* CH<sub>3</sub>C(O)NC on Ni(111): RPBE//rev-vdW-DF2 (remark: the same calculation in rev-vdW-DF2 missed its lab check) formation energy ΔE<sub>f</sub> with respect to gaseous CH<sub>4</sub>, NH<sub>3</sub>, H<sub>2</sub>O and H<sub>2</sub> 4.79 eV